Simulation summary

r²SCAN gives Ru2Ga3 (I4/mmm, tetragonal) a mean atomic volume of 13.8 Å3/atom.